{"formula": "monoclinic indium zinc sulfide", "sg": "P2/m", "xc": "HSE06, with r2SCAN's spin-orbit correction", "calculated bandgap of the photodiode absorber [eV]": 2.77}